{"formula": "hexagonal La2O3", "case": "yttrium on the lanthanum site", "xc": "r²SCAN with HSE06 band edges", "remark": "further charges may be stable", "(+2/0) transition level above the valence band [eV]": 0.81, "(+2/0) transition level below the conduction band [eV]": 4.47}
{"formula": "monoclinic Ga2O3", "case": "carbon–beryllium defect pair (C_{O}–Be_{Ga})", "xc": "DFT (r2SCAN)", "(+3/+1) transition level above the valence band [eV]": 1.98, "(+1/-1) transition level above the valence band [eV]": 2.25, "(-1/-2) double acceptor level above the valence band [eV]": 3.10}